Simulation summary

crystal & symmetry & system & method & remark & result \\
\hline
titanium nickel germanide TiNi$_{6}$Ge$_{6}$ & #191 & (10$\bar{1}$1)-oriented surface, 11.3 Å slab & LDA & doubtful: it includes the strain energy of another functional's geometry & surface energy γ 1.7 J/m2 \\
HLaO & #216 & (110)-oriented surface, 9.9 Å slab & HSE06 & - & computed lowest direct bandgap 4.269 eV \\
BrCl$_{3}$W & #12 & Cl-site I (2-fold site), 4.17% I doping & r2SCAN+D3(BJ) & - & a 12.34 Å; b 6.641 Å; unit cell dimension c 8.031 Å; ⟨d⟩ from the doped site to its 2 NNs 2.659 Å; atomic volume change ΔΩ/Ω$_{0}$ 1.888 % \\
barium cobalt sulfide BaCo$_{2}$S$_{3}$ & #63 & - & PBEsol & - & N(E) within ~0.4 eV of E$_{F}$ 0.760 states/eV per atom; electron spin polarization in an energy window around E$_{F}$ 3.63 %; largest on-site spin moment 0.793 μB \\
intermetallic CaMn$_{2}$Bi$_{2}$ & #164 & - & PBEsol+DMFT & - & largest screened d-shell local moment in the paramagnetic phase 4.757 μB; maximum short-time (τ = 0) d-shell moment 4.783 μB \\
VCoNi2Si5 & Imm2 & (010) surface, 3.8 Å film & PBEsol & - & E$_{vac}$ − E$_{CBM}$ 4.5 eV \\
intermetallic Pd$_{2}$Au$_{2}$Ag$_{3}$ & #12 & (001)-oriented surface, 12.5 Å slab & r2SCAN+SOC & - & work function φ 4.4 eV \\
magnesium hafnium antimonide MgHfSb & #129 & (001)-oriented surface, 14.7 Å slab & HSE12 & - & N(E) within ~0.2 eV of E$_{F}$ 0.211 states/eV per atom \\